Calculated properties

1. Zn substituting for Ni at the Σ3 (112)[1-10] symmetric tilt grain boundary in CsCl-type NiAl, most stable site, one solute atom per 0.80 nm²: r²SCAN solute-to-nearest-Ni distance for the Zn solute 2.41 Å, solute-to-nearest-Al distance for the Zn solute 2.53 Å, Zn solute Voronoi volume 12.8 Å3